{"compound": "a-SiO2 slab with 4.1 surface OH per nm²", "system": "reaction [C11H19O2]* + RuO4 → [C11H19O2]O2RuO2* at a full inhibitor layer of 2,2,6,6-tetramethyl-3,5-heptanedione (enol) (bound by Hthd + OH* → C11H19O2* + H2O; 1.4 per nm²), less one molecule per cell,, cell footprint 1.45 nm², gas pressure set to 10 Pa", "method": "transition-state theory on HSE06-D3(BJ)//r²SCAN+rVV10", "remark": "not checked against measurements; an unconfirmed saddle; one patch of a glass that a learned potential made; the slab has a lower form; with estimated vibrations", "Arrhenius activation energy of the reaction from the adsorbed state (250 °C) [eV]": 0.37, "log10 of the rate constant of the reaction from the adsorbed state in s⁻¹ (250 °C)": 8.2, "log10 of the forward rate per site in s⁻¹, ignoring the reverse reaction (250 °C)": 1.7}
{"compound": "β-Si3N4(0001) surface with OH and NH densities of 6.0 and 6.0 nm⁻², respectively", "system": "reaction O-H* + Ru(tmm)(CO)3 → O-Ru(CO)3(tmm·H)* (Ru(tmm)(CO)3 = tricarbonyl(trimethylenemethane)ruthenium) at a full inhibitor layer of (dimethylamino)trimethylsilane (bound by SiMe3(NMe2) + H* → SiC3H9* + C2H7N; 2.0 per nm²), less one molecule per cell,, cell footprint 1.50 nm², gas pressure set to 10 Pa", "method": "transition-state theory on ωB97M-V//r²SCAN+rVV10", "remark": "not checked against measurements; the slab has a lower form; with estimated vibrations", "Arrhenius activation energy of the reaction from the adsorbed state (250 °C) [eV]": 1.41, "log10 of the rate constant of the reaction from the adsorbed state in s⁻¹ (250 °C)": -1.0, "log10 of the reverse rate constant in s⁻¹ (250 °C)": 0.5, "log10 of the forward rate per site in s⁻¹, ignoring the reverse reaction (250 °C)": -8.1}
{"compound": "amorphous Al2O3 surface with 7.2 OH groups per nm² after tetrakis(dimethylamido)molybdenum reacts with O-H* to form O-Mo(NMe2)3* and release dimethylamine", "system": "reaction Mo(NMe2)3* + H2 → MoH(NMe2)2* + HNMe2, cell footprint 1.11 nm², gas pressure set to 10 Pa", "method": "transition-state theory on HSE06-D3(BJ)//r²SCAN+rVV10", "remark": "not checked against measurements; a spin crossing wasn't calculated; a structure isn't fully relaxed; its electronic state is in doubt; one patch of a glass that a learned potential made; the path was followed in a higher electronic state; the precursor's own reaction is doubtful; the slab has a lower form", "Arrhenius activation energy of the reaction from the adsorbed state (250 °C) [eV]": 0.71, "log10 of the rate constant of the reaction from the adsorbed state in s⁻¹ (250 °C)": 4.7}
{"compound": "bare Ru(0001)", "system": "reaction Ru(EtCp)2 → C14H17Ru* + H* (by C-H scission; Ru(EtCp)2 = bis(ethylcyclopentadienyl)ruthenium) at a full inhibitor layer of benzenethiol (bound by PhSH → C6H5* + S* + ½ H2; 1.9 per nm²), less one molecule per cell,, 1.57 nm² cell, gas at 10 Pa", "method": "transition-state theory on rev-vdW-DF2//r²SCAN+rVV10", "remark": "not checked against measurements; an unconfirmed saddle; the inhibitors move aside, over an unknown barrier; with estimated vibrations", "Arrhenius activation energy of the reaction from the adsorbed state (250 °C) [eV]": 1.15, "log10 of the rate constant of the reaction from the adsorbed state in s⁻¹ (250 °C)": 2.0, "log10 of the reaction probability per collision (250 °C)": -1.4}